Computed values

BaTiO3(210) [P4mm] (distorted by relaxation) grown on Ru(10-10) [P6_3/mmc] was studied in r²SCAN+rVV10 (remark: this method missed its lab check), where its electronic permittivity of the film's bulk crystal along the normal equals 5.81.